Simulation summary

At the DFT-HSE06 level, LaO12Ti4Y3 in Pm, no. 6 shows a calculated band gap of 2.1 eV.
According to DFT-HSE06, As6Hf2Sr3Zr in C2/m, no. 12 has a calculated band gap of 0.0 eV.
According to DFT-r2SCAN, Ca2Ir3PdSn4 in P-4m2, no. 115 has a calculated band gap of 0.0 eV.
At the DFT-r2SCAN level, trigonal F6GeRb2 shows a calculated band gap of 7.2 eV.
According to DFT-HSE06, Eu3N7P3 in P2/c, no. 13 has a calculated band gap of 2.2 eV.
At the DFT-r2SCAN level, NiPtTa4 in P4/mcc, no. 124 shows a calculated band gap of 0.0 eV.
According to r²SCAN+rVV10, Sr2LaPaBi4 in P2/m has a calculated band gap of 0.5 eV.
According to DFT-HSE06, N3WY in C2/c, no. 15 has a calculated band gap of 3.4 eV.
At the DFT-HSE06 level, RbCd2F5 in Immm shows a calculated band gap of 5.5 eV.
At the DFT-HSE06 level, Ba4Br2GeSe in P2/m, no. 10 shows a calculated band gap of 0.2 eV.
At the DFT-HSE06 level, Cs2O3Pb in Cmcm, no. 63 shows a calculated band gap of 2.9 eV.
According to DFT-HSE06, K2LaS4U in P2/m, no. 10 has a calculated band gap of 0.9 eV.
At the DFT-r2SCAN level, In2PdZr in P4/mmm, no. 123 shows a calculated band gap of 0.0 eV.
At the DFT-HSE06 level, CuNiO2 in C2/m shows a calculated band gap of 3.0 eV. In the lab, CuNiO2 (phase not stated) shows a band gap of 2.4 eV (sol-gel film, grain size 115 nm).
According to DFT-HSE06, A-site-ordered perovskite AgCu3O12V4 has a calculated band gap of 0.9 eV.
At the DFT-HSE06 level, CeO2TeY in I4mm, no. 107 shows a calculated band gap of 2.2 eV.
According to DFT-HSE06, Cl2Cs5O4Ta in Amm2, no. 38 has a calculated band gap of 5.3 eV.
At the r²SCAN+rVV10 level, RbBrCl4 in P-1 shows a calculated band gap of 2.1 eV.
According to DFT-HSE06, C2CoO6Sr in P-1, no. 2 has a calculated band gap of 4.8 eV.
According to DFT-HSE06, IrO6Y2 in P4_2/mnm, no. 136 has a calculated band gap of 1.8 eV.
According to DFT-r2SCAN, MnPd14W in P4/mmm, no. 123 has a calculated band gap of 0.0 eV.
At the DFT-HSE06 level, Co2FeO6Sn in R3, no. 146 shows a calculated band gap of 3.0 eV.
According to DFT-HSE06, (C6H12N10)Cl2 in P-1 has a calculated band gap of 3.0 eV.
According to DFT-HSE06, CuK5O2Po in P4/mmm, no. 123 has a calculated band gap of 2.3 eV.
According to DFT-r2SCAN, braggite (PdPt3S4) has a calculated band gap of 0.5 eV.
At the DFT-HSE06 level, Cl6CsMn2Tl in C2/c, no. 15 shows a calculated band gap of 4.9 eV.
At the DFT-HSE06 level, CsF7W in Pa-3, no. 205 shows a calculated band gap of 6.5 eV.
At the DFT-HSE06 level, Na3O9P2Sb in P2_12_12_1, no. 19 shows a calculated band gap of 4.8 eV.
At the DFT-r2SCAN level, B4Mo3Ti in Amm2, no. 38 shows a calculated band gap of 0.0 eV.
At the DFT-r2SCAN level, AgCsF2 in Cmcm, no. 63 shows a calculated band gap of 1.9 eV.
At the DFT-r2SCAN level, Hf2Mn12P7 in P-6, no. 174 shows a calculated band gap of 0.0 eV.
At the DFT-HSE06 level, BaMgSb2Sr in Cmc2_1, no. 36 shows a calculated band gap of 1.0 eV.